DFT-r2SCAN predicts that an In atom (bonded to 6 O; 3.96 Å from the defect) at interstitial H (charge -1; as a hydroxyl; nearest metals Ga at 2.5 Å, In at 2.6 Å, In at 2.9 Å, Ga at 2.9 Å and In at 3.0 Å) in amorphous InGaZnO4 of low density (5.24 g/cm³) (remark: such values missed their lab check, which had only other elements; a learned potential made the glass; metals trap two of the electrons, and in HSE06 such forms are almost never as stable as charge +1; includes a lasting rearrangement of the glass) has a QCC C_Q for In-115 of 145 MHz and a η (EFG) of 0.39.